Simulation summary

F-43m BeTe(110) on F-43m LuNiSb(110) was studied in r2SCAN+rVV10 with HSE06 band edges, where its valence-band offset (BeTe minus LuNiSb) equals -0.756 eV and its conduction-band offset (BeTe minus LuNiSb) equals 1.28 eV. Within r2SCAN+rVV10 with HSE06 band edges, the rock-salt potassium hydride (100)/tetragonal barium peroxide (001) heterojunction, coincidence cell 2 is found to have a valence-band offset (KH minus BaO₂) of 0.766 eV and a conduction-band offset (KH minus BaO₂) of 1.42 eV. the hexagonal boron nitride (0001)/gallium selenide (0001) [P6₃/mmc] heterojunction was studied in r2SCAN+rVV10 with HSE06 band edges, where its valence-band offset (BN minus GaSe) equals -1.36 eV and its conduction-band offset (BN minus GaSe) equals 2.36 eV. Within r2SCAN+rVV10 with HSE06 band edges, the cubic silicon(111)/wurtzite-stannite Cu₂MgSiSe₄(010) heterojunction is found to have a valence-band offset (Si minus Cu₂MgSiSe₄) of 0.883 eV and a conduction-band offset (Si minus Cu₂MgSiSe₄) of -0.118 eV. Within r2SCAN+rVV10 with HSE06 band edges, the cubic potassium chloride (100)/sodalite-type tetracalcium trialuminate (100) heterojunction is found to have a valence-band offset (KCl minus Ca₄Al₆O₁₃) of -1.11 eV and a conduction-band offset (KCl minus Ca₄Al₆O₁₃) of -0.113 eV. Within r2SCAN+rVV10 with HSE06 band edges, R-3 Te4O9(0001) on R-3m RbLuS2(10-14) is found to have a valence-band offset (Te₄O₉ minus RbLuS₂) of -2.01 eV and a conduction-band offset (Te₄O₉ minus RbLuS₂) of -1.63 eV. Within r2SCAN+rVV10 with HSE06 band edges, the rhombohedral cadmium chloride (0001)/tetragonal magnesium silicon arsenide (110) heterojunction is found to have a valence-band offset (CdCl₂ minus MgSiAs₂) of -3.46 eV and a conduction-band offset (CdCl₂ minus MgSiAs₂) of -0.357 eV. the cubic rubidium manganese fluoride (110)/monoclinic arsenic triselenide (010) heterojunction was studied in r2SCAN+rVV10 with HSE06 band edges, where its valence-band offset (RbMnF₃ minus As₂Se₃) equals -0.918 eV and its conduction-band offset (RbMnF₃ minus As₂Se₃) equals 2.60 eV. Fm-3m Li2O(111) on Pnma Ca3SiO(110) was studied in r2SCAN+rVV10 with HSE06 band edges, where its valence-band offset (Li₂O minus Ca₃SiO) equals -3.96 eV and its conduction-band offset (Li₂O minus Ca₃SiO) equals 2.16 eV. Within r2SCAN+rVV10 with HSE06 band edges, the cubic cadmium telluride (110)/cubic ScAuSn(110) heterojunction is found to have a valence-band offset (CdTe minus ScAuSn) of -1.47 eV and a conduction-band offset (CdTe minus ScAuSn) of -0.332 eV. the cubic barium fluoride (111)/orthorhombic antimony trisulfide (100) heterojunction was studied in r2SCAN+rVV10 with HSE06 band edges, where its valence-band offset (BaF₂ minus Sb₂S₃) equals -3.39 eV and its conduction-band offset (BaF₂ minus Sb₂S₃) equals 3.66 eV. Within r2SCAN+rVV10 with HSE06 band edges, the cubic lithium chloride (100)/orthorhombic magnesium dititanate (110) heterojunction is found to have a valence-band offset (LiCl minus MgTi₂O₅) of -0.196 eV and a conduction-band offset (LiCl minus MgTi₂O₅) of 3.25 eV.